Simulation summary

Ni2Zn3Ge (Fd-3m), Mn dopant on a Ni site, 1 out of 8 | HSE06 | substitution energy: 1.17 eV
SrCu2GeSe4 (Ama2), Ga dopant on a Ge site, 1 out of 4 | PBEsol | substitution energy: -0.50 eV
MnFeAs (F-43m), Zn dopant on a Mn site, 1 out of 8 | optB86b-vdW (remark: doubtful: it includes the strain energy of another functional's geometry) | substitution energy: 1.16 eV
Ga5Al2As5Sb2 (P1), Hg dopant on a Ga site (site 1 of 5), 1 out of 10 | optB86b-vdW (remark: doubtful: it includes the strain energy of another functional's geometry) | substitution energy: 1.28 eV